Compound	Space group	Case	Functional	Remark	Result
(10-10) surface of β-Si3N4 bearing 4.5 NH2 and 4.5 NH per square nanometer	-	band of the rock of CH3 bonded to N (the highest in wavenumber of 3 such; 3 modes per cell) at the reacting site after the step N-H* + Hf(NMe2)4 → N-Hf(NMe2)3* + HNMe2, 1.3 nm² cell	r²SCAN+rVV10	such values missed their lab check in r2SCAN+rVV10; the product may have lower forms	harmonic band position averaged over modes with intensities as weights 1270 1/cm
α-cristobalite SiO2(101) with 4.9 single silanols per nm²	-	gain peak (mostly the O-H stretch of hydrogen-bonded OH2 bonded to La) in the infrared difference spectrum (after less before, reacting groups only, field normal to the surface, 20 cm-1 line width) of the step La-O-H* + Hf(NMe2)4 → La-O-Hf(NMe2)3* + HNMe2 (earlier: LaCp3 binds at O-H and loses Cp as CpH, then H2O replaces the grafted group's Cp with OH, releasing CpH (twice)), 1.6 nm² cell	r²SCAN+rVV10	such values missed their lab check in r2SCAN+rVV10; other bonds also changed, which the equation doesn't show; the product may have lower forms	harmonic frequency 3189 1/cm
polar orthorhombic HfO2	Pca21, #29	C–Si complex (CO–SiHf), charge +4, at a 4-fold site of O, C1 symmetry, local vibrational mode: the highest of 5, mainly a stretch of O-C	RPBE at r²SCAN's lattice	its lab check passed, but had no case like this	harmonic vibrational frequency 1413 1/cm
bare Ru(0001)	-	band of the symmetric Co-C stretch of CH bonded to two C and Co (one mode per cell) at the reacting site after the step CoCp(CO)2 → Co(C5H5)(CO)* + CO*, 1.0 nm² cell	rev-vdW-DF2	such values missed their lab check in r2SCAN+rVV10; the product may have lower forms	harmonic frequency 388 1/cm
bare AlN(10-10)	-	band of the antisymmetric deformation of CH3 bonded to N (mixed with the umbrella of CH3 bonded to N; 17 modes per cell) at the reacting site after the step Hf(NMe2)4 → Hf(NMe2)3* + NMe2*, 0.9 nm² cell	DFT (PBEsol)	the product may have lower forms	harmonic band position averaged over modes with intensities as weights 1411 1/cm
bare GaN(10-10) surface	-	band of the antisymmetric N-C stretch of CH3 bonded to N (mixed with the rock of CH3 bonded to N; the lower in wavenumber of 2 such; 3 modes per cell) at the reacting site after the step Hf(NMe2)4 → Hf(NMe2)3* + NMe2*, 1.0 nm² cell	r²SCAN+rVV10	the product may have lower forms	harmonic band position averaged over modes with intensities as weights 1054 1/cm; harmonic vibrational frequency upon H-to-D isotopic substitution 823 1/cm
NH2/H-terminated Si(100)-(2×1) (one of each per dimer, all NH2 on the same side of the dimer row)	-	band of the N-C stretch of CH3 bonded to N (mixed with the C-C stretch of CH3 bonded to C; N-C stretch of CH2 bonded to C and N; 2 modes per cell) at the reacting site after the step N-H* + Hf(NEtMe)4 → N-Hf(NEtMe)3* + HNEtMe, 1.2 nm² cell	DFT (PBEsol)	the product may have lower forms	harmonic band position averaged over modes with intensities as weights 990 1/cm
4H-SiC(0001), with one OH on each top Si atom	-	band of the Si-O stretch of OH bonded to Si (the lower in wavenumber of 2 such; 3 modes per cell) at the reacting site after the step O-H* + Hf(NMe2)4 → O-Hf(NMe2)3* + HNMe2, 1.0 nm² cell	r²SCAN+rVV10	an idealized termination; the product may have lower forms	harmonic band position averaged over modes with intensities as weights 865 1/cm; harmonic vibrational frequency upon H-to-D isotopic substitution 872 1/cm